DFT results

Compound, Space group, System, Functional, Remark, Result
Y3PtZn2, P-3m1, "neutral H at an interstitial site, 36-atom supercell", r2SCAN meta-GGA, -, largest shift of a host atom 0.121 Å
Ag3In, Pmmn, -, r2SCAN meta-GGA, -, lattice constant a 4.812 Å; lattice constant b 5.942 Å; lattice constant c 5.128 Å; density 9.931 g/cm³; mean distance to the nearest neighbour 2.941 Å; mean distance from In to its 12 nearest neighbours 2.962 Å
KFeO2, I-42d, "Pb atom occupying a Fe lattice site, substitution level 1/8", GW (G₀W₀@HSE06), -, calculated widest gap near the Fermi level 2.469 eV; calculated gap between filled and empty levels 2.469 eV
TiCr2, Fd-3m, "Ta atom occupying a Ti lattice site, substitution level 1/8", WC, doubtful: it includes the strain energy of another functional's geometry, substitution energy -0.18 eV
AuCu3, I4/mmm, "(100) surface, 7.4 Å film", r2SCAN meta-GGA, -, surface energy 1.53 J/m²
Mg3SeTe2, Cc, -, GGA-PBEsol, -, bulk modulus 40 GPa
NaZnCdInS4, Cm, -, r2SCAN meta-GGA, -, bulk modulus 48 GPa
Ti8Si2C3N, Cm, -, vdW-DF3-opt2, doubtful: it includes the strain energy of another functional's geometry, formation energy -1.02 eV per atom
Cu6BiO8, Fm-3m, -, PBEsol+DMFT, -, largest lasting moment of a d shell in the paramagnet 0.788 μB; largest instantaneous moment of a d shell 0.925 μB
Cu4Pd2AuSn, Amm2, -, HSE06 hybrid DFT, -, calculated band gap 0.00 eV
Zr5Pb3Se, P6_3/mcm, "S atom occupying a Se lattice site, substitution level 1/4", MS1, -, density of states within about 0.4 eV of the Fermi level 0.494 states/eV per atom
ScSe2, P-1, "2D form, 3 layers thick", HISS+SOC, -, electron affinity 4.38 eV
B2 RuSi, -, "Cu atom occupying a Si lattice site, substitution level 1/16", HISS, -, density of states within about 0.4 eV of the Fermi level 0.139 states/eV per atom
Y3C, Immm, -, r2SCAN+SOC, -, density of states within about 0.2 eV of the Fermi level 1.142 states/eV per atom; mean Fermi velocity 2.135 10⁵ m/s
Ge2ZrF8, C2/m, "2D form, 1L", HSE06 hybrid DFT, doubtful, hole mass (harmonic mean over directions) 1.710 m_e
Li2ZnSi, P6_3/mmc, "(0001) surface, 4.1 Å slab", DFT-LDA, doubtful: it includes the strain energy of another functional's geometry, surface energy 0.50 J/m²
FeCoAl2, Fm-3m, "(110) surface, 6.0 Å film", GGA-PBEsol, -, mean distance to the nearest neighbour 2.430 Å; distance between the film's outermost nuclei 4.191 Å; shortest distance between two atoms 2.383 Å
Ir3PtGa4, P4/mmm, "(110) surface, 6.2 Å slab", HSE06 hybrid DFT, -, density of states within about 0.2 eV of the Fermi level 0.514 states/eV per atom
La8P4SeS2, C2/m, -, PET-OMat-S (machine-learned potential), -, volume 28.6 Å³ per atom
LaRhGa3, I4mm, "(100) surface, 8.6 Å slab", HSE06 hybrid DFT, -, work function 3.92 eV
Sc2GaSn3, I4_1/amd, "(001) surface, 15.1 Å slab", HSE06 hybrid DFT, -, calculated band gap 0.00 eV
ZrAgAl, I4mm, "(100) surface, 10.6 Å slab", r2SCAN+SOC, -, work function 3.79 eV
W2MoSe3STe2, Cm, -, rev-vdW-DF2, doubtful, mean electron effective mass 0.59 electron masses
ScRuGa3, Pm-3m, "Zn atom occupying a Ga lattice site (14-fold site), substitution level 1/18", GGA-PBEsol, doubtful, substitution energy 0.26 eV
Mg4Pt5Cu, P4/mmm, "neutral B interstitial, 40-atom cell, from the pure elements", GGA-PBEsol, -, formation energy 0.96 eV
Ra2Sn, Fm-3m, "(111) surface, 14.7 Å slab", HSEsol, -, ionization potential 2.21 eV
CrN, I4/mmm, "Cd atom occupying a Cr lattice site, substitution level 1/16", HSE06 hybrid DFT, -, density of states within about 0.4 eV of the Fermi level 0.181 states/eV per atom; spin polarisation near the Fermi level -29.50 %; net spin moment of the cell 3.942 μB; largest spin moment on one atom 2.559 μB
PoSe, P4/mmm, -, PBEsol+SOC, -, calculated band gap 0.00 eV
KGa, Pnma, -, r2SCAN meta-GGA, doubtful, density of states within about 0.2 eV of the Fermi level 0.138 states/eV per atom
ordered InAs0.25Sb0.75, I-42m, -, r2SCAN meta-GGA, -, lattice constant a 6.449 Å; lattice constant c 12.88 Å; density 5.577 g/cm³; mean distance to the nearest neighbour 2.733 Å; mean distance from In to its 4 nearest neighbours 2.793 Å
ZrTiS2Se2, Cm, -, r2SCAN+D3(BJ)-ATM, doubtful: it includes the strain energy of another functional's geometry, formation energy -1.56 eV per atom
Pd6CuAs, I4/mmm, "(100) surface, 6.1 Å slab", PET-MAD-S 1.6 (machine-learned potential), -, surface energy 1.37 J/m²